bare Pt(111), MoO2Cl2 adsorbed on a full inhibitor layer of butylphosphonic acid (bound by BuPO3H2 → PC4H10O3* + ½ H2; 4.8 per nm²), less one molecule per cell,, 1.67 nm² cell, gas at 10 Pa by transition-state theory on r2SCAN+rVV10 (remark: not checked against measurements; the reference layer relaxed to a lower form; with estimated vibrations) => log10 of the equilibrium fractional coverage by the intact molecule at 400 °C, ignoring reactions -0.5
wurtzite CoO(0001) with 5.7 bridging OH per nm² (a model of native cobalt oxide), ethanol adsorbed, 1.40 nm² cell, gas at 10 Pa by transition-state theory on optB88-vdW//r2SCAN+rVV10 (remark: not checked against measurements; includes a rearrangement of the surface; this method nearly closes the oxide's gap) => log10 of the equilibrium fractional coverage by the intact molecule at 250 °C, ignoring reactions -1.4
m-ZrO2(-111), hydroxylated with 4.5 μ2-OH per nm², bearing the product of O-H* + MoO2Br2 → O-MoO2Br* + HBr, H2 adsorbed, 1.33 nm² cell, gas at 10 Pa by transition-state theory on r2SCAN+rVV10 (remark: not checked against measurements) => log10 of the equilibrium fractional coverage by the intact molecule at 250 °C, ignoring reactions -7.8
clean Cu(111) surface, bis(cyclopentadienyl)dimethylhafnium adsorbed on a full inhibitor layer of acetylacetone (enol) (bound by Hacac → C5H7O2* + ½ H2; 2.7 per nm²), less one molecule per cell,, 1.48 nm² cell, gas at 10 Pa by transition-state theory on optB88-vdW//r2SCAN+rVV10 (remark: not checked against measurements; with estimated vibrations) => log10 of the equilibrium fractional coverage by the intact molecule at 250 °C, ignoring reactions -3.8
amorphous HfO2 with 6.7 OH per nm², trichloro(cyclopentadienyl)hafnium adsorbed on a full inhibitor layer of acetylacetone (enol) (bound by Hacac + OH* → C5H7O2* + H2O; 3.3 per nm²), 1.19 nm² cell, gas at 10 Pa by transition-state theory on r2SCAN+rVV10 (remark: not checked against measurements; one patch of a glass that a learned potential made; with estimated vibrations) => log10 of the equilibrium fractional coverage by the intact molecule at 250 °C, ignoring reactions -9.2
clean W(110) surface, WOCl4 adsorbed on a full inhibitor layer of aniline (bound by aniline → C6H6N* + ½ H2; 2.7 per nm²), 1.48 nm² cell, gas at 10 Pa by transition-state theory on optB88-vdW//r2SCAN+rVV10 (remark: not checked against measurements; each molecule is taken to wait as the bound ion; the adsorbed precursor is ionized, so this holds only at about one per cell; with estimated vibrations) => log10 of the equilibrium fractional coverage by the intact molecule at 400 °C, ignoring reactions -0.2
a-Si3N4 with 4.3 NH2/nm² and 4.3 NH/nm², tricarbonyl(trimethylenemethane)ruthenium adsorbed on a full inhibitor layer of phenol (bound by phenol → C6H5O* + H*; 1.7 per nm²), 1.16 nm² cell, gas at 10 Pa by transition-state theory on ωB97M-V//r2SCAN+rVV10 (remark: not checked against measurements; one patch of a glass that a learned potential made; the slab has a lower form; with estimated vibrations) => log10 of the equilibrium fractional coverage by the intact molecule at 250 °C, ignoring reactions -6.3
Si0.5Ge0.5(100)-(2×1) slab with one Cl adsorbed on each atom of the surface dimers, (tert-butyl)phosphine adsorbed, 1.22 nm² cell, gas at 10 Pa by transition-state theory on HSE06-D3(BJ)//r2SCAN+rVV10 (remark: not checked against measurements; a lower, reacted state exists; one random arrangement of the alloy) => log10 of the equilibrium fractional coverage by the intact molecule at 250 °C, ignoring reactions -9.9
bare TiN(100), bis(acetylacetonato)dicarbonylruthenium adsorbed on a full inhibitor layer of butanethiol (bound by BuSH → C4H9S* + ½ H2; 5.6 per nm²), 1.78 nm² cell, gas at 10 Pa by transition-state theory on rev-vdW-DF2//r2SCAN+rVV10 (remark: not checked against measurements; the reference layer relaxed to a lower form; with estimated vibrations) => log10 of the equilibrium fractional coverage by the intact molecule at 250 °C, ignoring reactions -11.8
bare tetragonal W2N(001), β-Mo2N-type, tetrakis(dimethylamido)hafnium adsorbed, 1.46 nm² cell, gas at 10 Pa by transition-state theory on rev-vdW-DF2//r2SCAN+rVV10 (remark: not checked against measurements; its electronic state is in doubt; the slab has a lower form) => log10 of the equilibrium fractional coverage by the intact molecule at 250 °C, ignoring reactions 0.0
disordered RuO2 layer on Ru(0001), with 3.8 OH per nm² (a model of ruthenium's native oxide), carrying the product of O-H* + MoF6 → O-MoF5* + HF, H2 adsorbed, 1.57 nm² cell, gas at 10 Pa by transition-state theory on rev-vdW-DF2//r2SCAN+rVV10 (remark: not checked against measurements; its electronic state is in doubt; one patch of a glass that a learned potential made; the precursor's own reaction is doubtful) => log10 of the equilibrium fractional coverage by the intact molecule at 250 °C, ignoring reactions -8.1
amorphous SiO2 with 4.1 OH per nm², tetrakis(dimethylamido)hafnium adsorbed on a full inhibitor layer of (dimethylamino)dimethyl(octyl)silane (bound by SiMe2(nOct)(NMe2) + H* → SiC10H23* + C2H7N; 2.8 per nm²), less one molecule per cell,, 1.45 nm² cell, gas at 10 Pa by transition-state theory on r2SCAN+rVV10 (remark: not checked against measurements; a better pose may have been missed; one patch of a glass that a learned potential made; the reference layer relaxed to a lower form; the slab has a lower form; with estimated vibrations) => log10 of the equilibrium fractional coverage by the intact molecule at 250 °C, ignoring reactions -7.8
clean Ru(10-10) surface, tetrakis(dimethylamido)hafnium adsorbed on a full inhibitor layer of aniline (bound by aniline → C6H6N* + ½ H2; 3.3 per nm²), 0.92 nm² cell, gas at 10 Pa by transition-state theory on optB88-vdW//r2SCAN+rVV10 (remark: not checked against measurements; crowded by its periodic images; its electronic state is in doubt; r2SCAN+rVV10's magnetism here may be an artefact; with estimated vibrations) => log10 of the equilibrium fractional coverage by the intact molecule at 250 °C, ignoring reactions -4.2
amorphous WO3 with 4.1 × 10¹⁴ OH/cm² (model of W native oxide), H2 adsorbed on a full inhibitor layer of trimethoxy(propyl)silane (bound by Si(nPr)(OMe)3 + H* → SiC5H13O2* + CH4O; 2.0 per nm²), 1.46 nm² cell, gas at 10 Pa by transition-state theory on r2SCAN+rVV10 (remark: this method missed its lab check on layers' densities and losses; one patch of a glass that a learned potential made) => log10 of the equilibrium fractional coverage by the intact molecule at 250 °C, ignoring reactions -7.7
clean NiAl(110) surface, MoO2Cl2 adsorbed on a full inhibitor layer of aniline (bound by aniline → C6H6N* + ½ H2; 4.3 per nm²), less one molecule per cell,, 0.92 nm² cell, gas at 10 Pa by transition-state theory on rev-vdW-DF2//r2SCAN+rVV10 (remark: not checked against measurements; with estimated vibrations) => log10 of the equilibrium fractional coverage by the intact molecule at 400 °C, ignoring reactions -0.5
amorphous Al2O3 with 7.2 OH/nm², MoCl5 adsorbed on a full inhibitor layer of benzoic acid (bound by PhCOOH + OH* → C7H5O2* + H2O; 4.5 per nm²), 1.11 nm² cell, gas at 10 Pa by transition-state theory on HSE06-D3(BJ)//r2SCAN+rVV10 (remark: not checked against measurements; its electronic state is in doubt; one patch of a glass that a learned potential made; the slab has a lower form; with estimated vibrations) => log10 of the equilibrium fractional coverage by the intact molecule at 400 °C, ignoring reactions -9.8